HSE06+D3(BJ) run on C₅H₁₀CdN₄O₄S₂ [P2₁2₁2₁, #19] finished: computed minimum direct band gap = 5.281 eV